Computed values

Compound, Space group, System, Method, Remark, Conduction-band effective mass [mₑ]
HfGeSi4N8, I-4, -, GFN1-xTB (tight binding), -, 1.20
Sb2Te3, Pnma, -, PBEsol+D3, doubtful, 0.20
tetragonal BiOI, -, "sheet, layer number N = 1", GLLB-SC, -, 0.23
Co2SbAsSe2, P2_1, -, DFT (LDA), doubtful, 2.33
La3LuO6, Cm, -, DFT (LDA), -, 1.40
Y2Al4InGaN8, C2/m, -, DFT (LDA), -, 0.21
Ge2Bi2Te5, Cm, -, DFT (r2SCAN), -, 0.16
HfSSe, Cm, "sheet, number of layers: 2", PBE+D3(BJ), doubtful, 0.38